LuSn2, thin (001)-oriented layer, about 8 Å thick, with Y for the outermost Lu by DFT (r2SCAN) -> work function 3.77 eV
Sc2Co2Si [Immm, no. 71], (100)-oriented surface, 7.5 Å film by HISS -> work function 3.56 eV